{"compound": "hexagonal MgCuSb", "space_group": "P6_3/mmc", "method": "GGA-PBEsol", "formation enthalpy [eV atom⁻¹]": -0.12}